Q: What does GGA-PBEsol give for Cd2GeS4 in I-42m?
A: The electron band mass is 0.22 m_0.

Q: What does LDA give for C$_5$FeSe$_5$ in No. 15 (+2% biaxial strain in the (100) plane)?
A: The electron band mass is 3.13 m_0.

Q: What does HSE06+D3(BJ) give for C$_8$H$_9$NOSe in No. 2 (at 1.5 GPa) (remark: doubtful)?
A: The electron band mass is 3.76 m_0.

Task: estimate the TASK result for BeHg$_3$S$_4$ in No. 160.
Answer: electron band mass 0.13 m_0

Task: estimate the PBEsol+D3 result for ordered ZnS$_{0.5}$Se$_{0.5}$ in No. 160 (at 1.5 GPa).
Answer: electron band mass 0.14 m_0

Task: estimate the GGA-PBEsol result for BaSeP$_2$O$_8$ in No. 12 (remark: doubtful).
Answer: electron band mass 0.99 m_0

Q: What does HISS give for Ca$_4$SbBr$_5$ in No. 12?
A: The electron band mass is 0.46 m_0.

Task: estimate the LDA result for C2Cl3N in Cmc21 (at 3 GPa).
Answer: electron band mass 1.21 m_0

Task: estimate the r²SCAN result for Cs4AuI2Cl in P-1 (on the lattice of Rb4AuI2Cl) (remark: doubtful).
Answer: electron band mass 0.77 m_0

Q: What does AK13 give for ordered Cd$_{0.25}$Zn$_{0.75}$O in No. 166?
A: The electron band mass is 0.22 m_0.

Task: estimate the r²SCAN result for CsPbBr3 in P4/mbm (-3% uniaxial strain along [001], other dimensions held) (remark: doubtful: the result may have an error that comes from the set-up or the analysis).
Answer: electron band mass 0.26 m_0

Task: estimate the HSE06 result for C$_{14}$H$_{18}$Br$_2$At$_2$N$_2$ in No. 2 (-0.75% uniaxial strain along [100]) (remark: doubtful).
Answer: electron band mass 2.74 m_0

Q: What does HSE06 give for Fe$_2$ZrGe in No. 225 (remark: doubtful)?
A: The electron band mass is 1.80 m_0.

Task: estimate the optB88-vdW result for Tl2SnSe3 in P-1.
Answer: electron band mass 0.28 m_0

Task: estimate the r²SCAN+rVV10 result for ordered Mg$_{0.4}$Cd$_{0.2}$Hg$_{0.4}$Te in No. 20.
Answer: electron band mass 0.10 m_0

Task: estimate the r²SCAN+D3(BJ) result for TiSOCl$_6$ in No. 2 (-3% biaxial strain in the (001) plane) (remark: doubtful).
Answer: electron band mass 2.83 m_0

Task: estimate the WC result for ordered Rb$_{1.5}$K$_{0.5}$ZnPb in No. 6 (-2.25% biaxial strain in the (001) plane, other dimensions held) (remark: doubtful: the gap is so narrow that the bands may be inverted).
Answer: electron band mass 0.14 m_0

Q: What does HSE06 give for MgSb2O6 in P-31m?
A: The electron band mass is 0.33 m_0.

Q: What does GGA-PBEsol give for In2WO6 in C2/m (on the lattice of Bi2WO6)?
A: The electron band mass is 0.23 m_0.

Task: estimate the r²SCAN result for CsO$_2$Cl in No. 63.
Answer: electron band mass 0.79 m_0

Task: estimate the rVV10 result for C$_8$H$_8$OSe$_2$ in No. 2 (remark: doubtful: two programs disagree under rVV10).
Answer: electron band mass 3.83 m_0

Q: What does HSE06 give for chalcopyrite AlCuTe$_2$ (+1.5% biaxial strain in the (001) plane)?
A: The electron band mass is 0.14 m_0.

Q: What does r²SCAN give for Sc$_2$Sr$_3$O$_6$ in No. 139?
A: The electron band mass is 1.31 m_0.

Task: estimate the r²SCAN+D4 result for PN2Br5 in P1.
Answer: electron band mass 1.36 m_0

Q: What does r²SCAN give for Au$_2$KP in No. 122 (remark: doubtful)?
A: The electron band mass is 0.18 m_0.

Task: estimate the r²SCAN+D3(BJ) result for ZrSn2S4Se2 in Cm.
Answer: electron band mass 0.63 m_0

Task: estimate the GGA-PBEsol result for Cd5Hg3S8 in P3m1 (remark: doubtful: the gap is so narrow that the bands may be inverted).
Answer: electron band mass 0.05 m_0

Task: estimate the r²SCAN result for SrBF$_5$ in No. 31.
Answer: electron band mass 0.62 m_0

Q: What does GLLB-SC give for CdSiCl$_6$ in No. 148?
A: The electron band mass is 0.55 m_0.

Task: estimate the rSCAN result for ordered Al$_{0.6}$In$_{0.4}$N in No. 71 (on the lattice of Sc3In2N5).
Answer: electron band mass 0.14 m_0

Task: estimate the HSE06 result for ZnSn$_2$Pb$_3$S$_6$ in No. 12.
Answer: electron band mass 0.18 m_0

Task: estimate the vdW-DF2 result for BiSb$_3$P$_4$Te$_4$ in No. 1 (remark: doubtful: it relaxed to a cell whose proportions differ from the given one's by over 8%).
Answer: electron band mass 0.34 m_0